Computed values

With r2SCAN with semicore states, we obtain for an O atom (bonded to 2 Ga and 2 Zn at 1.94 to 2.10 Å) in amorphous In-Ga-Zn oxide (In:Ga:Zn = 1:3:2) (defect-free, quenched sample 3) (remark: such values missed their lab check; a learned potential made the glass) a C_Q (e²qQ/h) of ¹⁷O of 3.06 MHz. With rev-vdW-DF2//r2SCAN+rVV10, we obtain for the reaction GaCl(g) → GaCl* (adsorption of a growth species) on adsorbate-free Ge(001)-(2×1) (2.56 nm² cell) (remark: not checked against measurements) an adsorption energy E_ads (negative if bound) of -1.06 eV. Calculations on complex of one oxygen vacancy and 2 hydrogen atoms near the a-HfO2/a-In2O3 interface (0.6 Å into the amorphous In2O3 from interface 1) with HSE06 hybrid DFT (remark: one site in one model; shallow levels aren't counted; the passivant doesn't stay bonded at the defect; includes a wider rearrangement of the stack) yield a lowest-formation-energy charge state across the whole amorphous In2O3 band gap of 4 e. With r2SCAN+rVV10, we obtain for the reaction Si-CH3 + HCl → Si-Cl + CH4 of one molecule with one Si-CH3 bond in hydrogenated amorphous silicon-carbon alloy (a-SiC:H) with 42 at.% H (model composition Si40C44H60) (at one 1.89 Å bond picked as typical, with the attacked Si bonded to 4 C, and the leaving C to 3 H and 1 Si at angles of 111°, 111° and 112° to the bond, with the molecule beside it, before it reacts) (remark: the glass is a bond-switching model) a separation between the Si under attack and the departing C of 1.88 angstrom, an interatomic distance from the attacked Si center to the Cl of the reacting molecule of 3.90 angstrom, a distance between the attacking molecule's chlorine and the transferring hydrogen of 1.28 angstrom and a distance between the leaving C and the transferred H of 2.51 angstrom. With harmonic transition-state theory on RPBE//rev-vdW-DF2, we obtain for the surface reaction cyclo[CH(SiI2)CHCHCHCH]* → (C5H5)* + SiI2* over the Si-terminated (111) plane of CoSi2 a decadic logarithm of the forward rate coefficient in s⁻¹ at 200 °C of 10.3, a decadic logarithm of the forward rate coefficient in s⁻¹ at 300 °C of 10.9, a decadic logarithm of the forward rate coefficient in s⁻¹ at 400 °C of 11.4 and a log10 of the reverse reaction rate per site in s⁻¹ at unit coverages and 300 °C of 7.0. With RPBE at r2SCAN's lattice, we obtain for F_O–Al_Si in quartz (silicon(IV) oxide) in P3221 (charge 0, C1 symmetry) an interatomic distance d_Al–O from the defect Al, averaged over 3 adjacent O atoms of 1.704 angstrom and a F–Si bond length at the defect of 1.673 angstrom. Calculations on anatase TiO2 with 1 Si for Ti in 8 formula units ((101) film at -2% biaxial strain, space group Cm, the ideal anatase cell's axes) with GGA-PBEsol (remark: the same calculation in r2SCAN+rVV10 missed its lab check; r2SCAN+rVV10 missed a lab check of how strain shifts anatase's soft mode) yield an a-axis soft-mode frequency of 255 1/cm, a soft-mode frequency ωs in the b direction of 278 1/cm, a soft-mode frequency ωs in the c direction of 368 1/cm, a soft-mode share of the a-axis lattice permittivity of 0.18, a relative contribution of the soft mode to the lattice dielectric constant along b of 0.25 and a proportion of the ionic dielectric response along c arising from the soft phonon of 0.38. Calculations on an O atom (bonded to 3 In and 1 Ga; 3.26 Å from the defect) at interstitial H (charge +1; as a hydroxyl; nearest metals In at 2.6 Å, In at 2.6 Å, Ga at 2.8 Å, In at 2.8 Å and In at 3.2 Å) in a-In-Ga-O (cation ratio In:Ga = 3:1) with r2SCAN meta-GGA (remark: such values missed their lab check; a learned potential made the glass; includes a lasting rearrangement of the glass) yield a C_Q (e²qQ/h) of ¹⁷O of -2.07 MHz and an asymmetry parameter η of the electric field gradient tensor of 0.22.